Simulation summary

| crystal | symmetry | method | B_0 [GPa] |
|---|---|---|---|
| Ti₇CdC₆H₂ | R3̄m, No. 166 | DFT-LDA | 186 |